Calculated properties

1. amorphous InGaZnO4 of low density (5.24 g/cm³), O atom (bonded to 1 Ga and 2 Zn at 1.81 to 1.93 Å), defect-free, quenched sample 1: r²SCAN with semicore states (remark: such values missed their lab check; a learned potential made the glass) ¹⁷O NMR quadrupolar coupling parameter C_Q 5.85 MHz
2. gaseous TeF4, name: tellurium tetrafluoride: ωB97X-D3(BJ) stockholder (Hirshfeld) charge on Te 0.86 e, minimum Hirshfeld atomic charge q(F) -0.26 e, maximum F partial atomic charge (Hirshfeld) -0.17 e